Simulation summary

| formula | space group | method | stiffness coefficient c46 [GPa] |
|---|---|---|---|
| AlCr3V | Cm, No. 8 | r²SCAN | 2.9 |